DFT results

At the dielectric-dependent range-separated hybrid r2SCAN level, hydrogen atom replacing selenium in a free-standing 1T-PtSe2 monolayer shows a stable defect charge q (EF = midgap) of 0.00 e, a maximum stable defect charge q_max of 1 e and a most negative thermodynamically stable charge of -1 e.